Calculated properties

Q: What does rev-vdW-DF2 give for the band of the Si-O stretch of O bonded to C and Si (mixed with the O-C stretch of CH3 bonded to O; motion of the slab's own bonds; 8 modes per cell) on low-cristobalite SiO<sub>2</sub>(101) (OCH<sub>3</sub> coverage: 4.9 nm⁻²) (1.6 nm² cell)?
A: The average length of the bonds undergoing the stretching vibration is 1.632 Å.